DFT results

At the LAK on r2SCAN geometries level, the P42/mnm phase of SnO2 containing 1.7×10²¹ niobium atoms per cm³ in place of 6.25% of its tin atoms (periodic array of neutral dopants, at the undoped r2SCAN lattice, no spin-orbit coupling) (remark: not checked against measurements; dopant states pin the Fermi level, so the carrier count is an estimate) shows a Fermi level above the conduction band edge (undoped host with as many electrons in rigid bands) of 0.344 eV and a density of states at the Fermi level (undoped host with as many electrons in rigid bands) of 5.7e+20 per eV per cm³.